Calculated properties

[HSE] intermetallic LaFeCuAl5 (Imm2, orthorhombic): elastic Debye temperature = 460.3 K
[GGA-PBEsol] Pb3O2Br2 (C2/m, monoclinic): mean distance from the O site to its 5 nearest neighbours = 2.509 Å
[MACE-MPA-0+D3(BJ) (machine-learned potential)] Sr2SiO4 (I4/mmm): volume = 12.1 Å³ per atom
[r²SCAN] V3Sn3C4Ge2 (Pmm2, orthorhombic), on the lattice of Sn3Si3C4Ge2: density of states within about 0.4 eV of the Fermi level = 0.600 states/eV per atom
[PET-OMAD-S (machine-learned potential)] intermetallic NbVMo4 (P21/m, monoclinic), -1.2% biaxial strain in the (001) plane: energy relative to the unstrained cell = 4.107 meV/atom, mean in-plane stress, positive in tension = -3.598 GPa
[HSE] intermetallic MnPd2 (Cmcm, orthorhombic), on the lattice of MnFe2: net magnetic moment = 1.46 μB per atom
[PET-OMat-S (machine-learned potential)] Ca2PH (P4/nmm, tetragonal): formation energy = -0.91 eV per atom
[GGA-PBEsol] MnNi5Cu2 (I4/mmm): lattice constant a = 3.525 Å, lattice constant c = 13.89 Å, density = 9.144 g/cm³, mean distance to the nearest neighbour = 2.465 Å
[r²SCAN] yttrium scandium oxide (Y3ScO6) (R-3, rhombohedral), +1.5% uniaxial strain along [0001]: calculated band gap = 5.10 eV
[HSE] strontium cobalt palladium oxide (SrCoPdO6) (P-31c, trigonal): calculated band gap = 0.00 eV
[GGA-PBEsol] ordered CdS0.75Se0.25 (P3m1, trigonal): mean electron effective mass = 0.10 electron masses
[AM05] V2Ti2CN3 (Cmmm, orthorhombic), +3.6% uniaxial strain along [001]: density of states within about 0.2 eV of the Fermi level = 0.493 states/eV per atom